DFT results

Crystal; Method; E_f [eV atom⁻¹]
scheelite-type LiGdF4; r²SCAN; -4.0